DFT results

trirutile Bi₂MgO₆, spin-restricted | r2SCAN | formation energy -1.4 eV per atom
K₂O₄W (C2/m, no. 12), (001) surface plane | band alignment in G0W0 (on r²SCAN's bands) (remark: about 2.0 eV more on a face of like energy) | margin for making hydrogen at pH 7 by G0W0 2.83 eV
LaHf3N5 (Cmcm) | r2SCAN | bulk modulus 212 GPa
tau-Al₂B₆Co₂₁, (110) surface plane | r2SCAN | surface energy 2.6 J/m²
C15 CaIr₂ (Fd-3m, no. 227), (100) surface plane | r2SCAN | work function 3.8 eV
Ga₃RhY₄ (Pmm2, no. 25) | r2SCAN | bulk modulus 75 GPa
arsenopyrite-type RuSSb | HSE06 with spin-orbit coupling where it matters, at 300 K | density-of-states mass of the holes in HSE06 1.06 mₑ
FeSi₂Ta (Immm, no. 71), (110) surface plane, slab: large | RPBE | adsorption energy of CO by RPBE -2.09 eV
NaCaPd2Si (C2) | r2SCAN | volume 21 Å³ per atom
ordered CdTe₀.₇₅Se₀.₂₅ (P-43m, no. 215) | HSE06+D3 | formation energy -0.5 eV per atom
FeB-type SiTi (Pnma, no. 62) | r²SCAN+rVV10 | elongation of the equilibrium shape 1.17 | flatness of the equilibrium shape 1.01 | share of the equilibrium shape on its main form of face 35 % | mean surface energy of the equilibrium shape 2.063 J/m² | formation energy of a 5 nm particle -0.572 eV per atom | sphericity of the equilibrium shape 0.92
Nd4Cu2O7 (C2/m), (101) surface | r2SCAN (remark: 4f levels left out) | ionization potential 4.6 eV